Simulation summary

Formula, Space group, System, Theory, Remark, Result
m-HfO2, -, "calcium substitutional on hafnium paired with a sulfur substitutional on oxygen (Ca_{Hf}–S_{O}), most stable geometry for each charge state", DFT (r2SCAN), not checked against measurements, "Ω_rel at q = 0 18.2 Å^3; rate of change of formation energy with (001) in-plane biaxial tensile strain at charge 0 -329 meV/%; strain derivative of the defect formation energy under uniaxial tension along [100], charge state 0 -225 meV/%"
zinc-blende AlAs, F-43m, "interstitial Ti, in the lowest form on its migration path", DFT-PBEsol, not checked against measurements, "V_rel (q = +1, E_F = VBM) 7.0 Å^3; V_rel (q = +1, E_F = CBM) 3.3 Å^3"